r²SCAN run on MAX-phase Ta2GaC (remark: −0.24 eV on another face) finished: E_ads(H) from r2SCAN = -1.20 eV
r²SCAN run on Hf2Zr2O (C2/m), (100) surface, slab: large finished: E_ads(H) from r2SCAN = -1.18 eV, E_ads(S) from r2SCAN = -3.49 eV, difference in adsorption energies (H minus S) at the r²SCAN level = 2.31 eV
r²SCAN run on Fe5AlSi4 (R-3m, #166), slab: large finished: E_ads(H) from r2SCAN = -0.67 eV, E_ads(S) from r2SCAN = -1.88 eV, difference in adsorption energies (H minus S) at the r²SCAN level = 1.21 eV
r²SCAN run on CuSbSe(110) slab (Pmn21, #31) finished: E_ads(H) from r2SCAN = 0.30 eV
r²SCAN run on La5Ir2O12 (C2/m), (11-2) surface finished: E_ads(H) from r2SCAN = -1.006 eV
r²SCAN run on Ta6Ga5 (P63/mmc), (10-11) surface finished: E_ads(H) from r2SCAN = -1.11 eV, ΔE_OH* (r2SCAN) = -2.16 eV, r²SCAN adsorption energy difference ΔE_H − ΔE_OH = 1.05 eV
r²SCAN run on UHfTa2C4(01-18) slab (R3m, #160) finished: E_ads(H) from r2SCAN = -0.53 eV
r²SCAN run on FeAl2O4 (Fd-3m), (100) surface finished: E_ads(H) from r2SCAN = -0.60 eV
r²SCAN run on SmRhIn(11-21) slab (P-62m, #189) finished: E_ads(H) from r2SCAN = -0.524 eV, ΔE_CO* (r2SCAN) = -1.84 eV, r²SCAN adsorption energy difference ΔE_H − ΔE_CO = 1.32 eV
r²SCAN run on V5Sb4 (I4/m), (110) surface, slab: large finished: E_ads(H) from r2SCAN = 0.459 eV
r²SCAN run on UPd2Si2(103) slab (I4/mmm, #139) finished: E_ads(H) from r2SCAN = -0.52 eV, ΔE_CO* (r2SCAN) = -1.606 eV, r²SCAN adsorption energy difference ΔE_H − ΔE_CO = 1.08 eV
r²SCAN run on Ta3GaC2 (P63/mmc), (0001) surface, slab: large finished: E_ads(H) from r2SCAN = -1.381 eV
r²SCAN run on Ni13Pd2 (P-1), (21-3) surface finished: E_ads(H) from r2SCAN = -0.58 eV
r²SCAN run on HfGe2 (Cmcm), (021) surface finished: E_ads(H) from r2SCAN = -0.12 eV
r²SCAN run on Co2MnGe(110) slab (Fm-3m, #225) finished: E_ads(H) from r2SCAN = -0.92 eV, E_ads(N) from r2SCAN = -0.95 eV, difference in adsorption energies (H minus N) at the r²SCAN level = 0.02 eV
r²SCAN run on TaCo2B2(31-1) slab (C2/m, #12), slab: large finished: E_ads(H) from r2SCAN = -0.61 eV, ΔE_CH3* (r2SCAN) = -0.13 eV, r²SCAN adsorption energy difference ΔE_H − ΔE_CH3 = -0.48 eV